Simulation summary

| Formula | Symmetry | System | Method | Electronic DOS in a window of about ±0.2 eV centered on the Fermi energy [states/eV per atom] |
|---|---|---|---|---|
| tetragonal YLaRu₂Sn₂ intermetallic | P4mm | cell parameters taken from CaLaRu₂Sn₂ | r²SCAN+SOC | 0.654 |
| trigonal tantalum hafnium vanadium carbide Ta₂Hf₃VC₃ | P3m1 | - | HSE06 | 0.546 |